Computed values

When a S-for-O substitution in ordered Hf0.5Zr0.5O2 [Pc] (polar orthorhombic phase, alternating Hf and Zr (001) planes, +2 charge state, 3-fold coordinated O site, C1 symmetry) is calculated with RPBE at r2SCAN's lattice, the bond length r(S–O) in the defect centre is 1.717 Å.